Simulation summary

Task: estimate the MACE-MPA-0 (machine-learned potential) result for Fe2Ni3V [P4/mmm] (under biaxial strain of +1.6% in the (001) plane).
Answer: strain-induced change in total energy 5.481 meV per atom and avg. in-plane stress (+ = tension) 4.547 GPa

Q: What does r2SCAN+D3(BJ) give for C10H12Cl2AgN4O2 [P-1] (remark: doubtful: a missing or small moment may come from starting with too little spin, or none)?
A: The computed band gap is 0.00 eV.

Task: estimate the rev-vdW-DF2 result for MoS4Se2Sn2 [C2/m].
Answer: magnetic moment per atom 0.10 Bohr magnetons per atom

Q: What does r²SCAN give for CGe5Si4 [Imm2] (under biaxial strain of +1.5% in the (001) plane)?
A: The average volume per atom is 19.5 Å^3/atom.

Q: What does r²SCAN give for Cu2In2Se5Zn [Cm]?
A: The heat of formation is -0.60 eV per atom.

Q: What does PBEsol+DMFT give for S4VW [Cm] (in the WMoS4 lattice)?
A: The largest persistent d-electron local moment in the paramagnet is 0.292 Bohr magnetons, the largest equal-time local magnetic moment of any d shell is 1.799 Bohr magnetons and the quasiparticle mass enhancement is 1.220.

Q: What does GAM give for a 2D slab of ordered WS1.5Te0.5 (remark: doubtful)?
A: The electron band mass is 0.94 m0.

Task: estimate the PBEsol result for α-Li3N (under biaxial strain of +2.4% in the (0001) plane).
Answer: hole eff. mass (directional harmonic avg.) 1.350 m0, strain-induced change in total energy 4.834 meV per atom and avg. in-plane stress (+ = tension) 3.368 GPa

Task: estimate the PBEsol result for Ta2Nb3Pt [Cmmm].
Answer: density of electronic states g(E) within roughly 0.2 eV on either side of the Fermi level 0.818 states/eV per atom, isotropic shear modulus μ (Hill approximation) 73.77 GPa, VRH Young's modulus 198.6 GPa, VRH Poisson's ratio 0.346, longitudinal acoustic velocity (polycrystalline average) 4.804 km s⁻¹ and v_t (polycrystal) 2.332 km s⁻¹

Q: What does vdW-DF-C09 give for ordered Rb0.5Li0.5HBrCl [P1]?
A: The electron band mass is 0.40 m0.

Q: What does PBEsol give for CuRu4 [I4/m]?
A: The average volume per atom is 13.1 Å^3/atom.

Task: estimate the r²SCAN result for KCoAu3C6N6 [P312].
Answer: avg. NN distance r_NN 1.461 Å